Simulation summary

[PBEsol+SOC] Ir3V2Zn (P4/mmm), pressure: 1.5 GPa: electronic density of states near the Fermi level (within about 0.2 eV) = 0.924 states/eV per atom